First-principles data

[DFT-PBE] MgCdGaAl3O8 (R3m): hole eff. mass (directional harmonic avg.) = 1.191 m_0
[DFT-PBEsol] ZnGeP2 (I-42d), on the lattice of CdGeP2: hole eff. mass (directional harmonic avg.) = 0.110 m_0; vs expt.: unstrained ZnGeP2 (chalcopyrite, I-42d): hole mass = 0.5 m_e
[DFT (r2SCAN)] Li2TaAsO6 (R3): hole eff. mass (directional harmonic avg.) = 2.194 m_0
[vdW-DF2] CdMnTe2 (Cm, no. 8), +0.75% shear strain between [100] and [010] (remark: doubtful): hole eff. mass (directional harmonic avg.) = 0.317 m_0